{"formula": "NbRu₅Si₄", "sg": "P4/mmm, #123", "xc": "r2SCAN", "unit-cell edge length a [Å]": 2.906, "lattice parameter c [Å]": 15.42, "mass density [g cm⁻³]": 9.061, "average nearest-neighbor distance ⟨dNN⟩ [Å]": 2.511, "shortest interatomic distance d_min [Å]": 2.444}
{"formula": "As2Te3", "sg": "P-1", "xc": "r²SCAN+D3(BJ)", "unit-cell edge length a [Å]": 4.039, "cell parameter along the b axis [Å]": 4.044, "lattice parameter c [Å]": 10.19}
{"formula": "KNiIrCl6", "sg": "P312", "xc": "PBEsol", "unit-cell edge length a [Å]": 6.102, "lattice parameter c [Å]": 7.013}
{"formula": "Au₅AgGa", "sg": "P4/mmm, #123", "xc": "r2SCAN", "unit-cell edge length a [Å]": 4.170, "lattice parameter c [Å]": 7.246}
{"formula": "AlBNP", "sg": "Pmc2₁, #26", "xc": "r2SCAN", "unit-cell edge length a [Å]": 3.227, "cell parameter along the b axis [Å]": 5.722, "lattice parameter c [Å]": 5.014}
{"formula": "RuAgO3", "sg": "Pmmm", "xc": "r2SCAN", "unit-cell edge length a [Å]": 3.074, "cell parameter along the b axis [Å]": 3.636, "lattice parameter c [Å]": 5.346}
{"formula": "W3Mo5", "sg": "Pmm2", "xc": "r2SCAN", "unit-cell edge length a [Å]": 3.156, "cell parameter along the b axis [Å]": 4.468, "lattice parameter c [Å]": 8.932}
{"formula": "W₂Mo₂S₅Se₃", "sg": "Cm, #8", "xc": "rVV10", "unit-cell edge length a [Å]": 26.16, "cell parameter along the b axis [Å]": 3.266, "lattice parameter c [Å]": 5.650}
{"formula": "ScCuOS", "sg": "R3̄m, #166", "case": "Se-for-O substitution (Se(O)), substitution level 1/8", "xc": "r2SCAN", "unit-cell edge length a [Å]": 3.828, "lattice parameter c [Å]": 28.92, "average of the 4 shortest interatomic distances from the doping site [Å]": 2.562, "atomic volume change ΔΩ/Ω0 [%]": 6.928}
{"formula": "Ge₃SiC", "sg": "Cm, #8", "case": "Al-for-Si substitution (Al(Si)) (next to 1 C), doped with 16.7% aluminum", "xc": "r2SCAN", "unit-cell edge length a [Å]": 12.08, "cell parameter along the b axis [Å]": 3.616, "lattice parameter c [Å]": 9.094, "mean separation between the doped site and its nearest neighbour (NN) [Å]": 1.973, "atomic volume change ΔΩ/Ω0 [%]": 0.290}
{"formula": "Ga₃Al₅N₇P", "sg": "P3m1, #156", "xc": "r2SCAN", "unit-cell edge length a [Å]": 3.205, "lattice parameter c [Å]": 21.12}
{"formula": "In8TeS3Se4", "sg": "Pm", "xc": "r²SCAN+D3(BJ)", "unit-cell edge length a [Å]": 6.908, "cell parameter along the b axis [Å]": 4.007, "lattice parameter c [Å]": 16.98}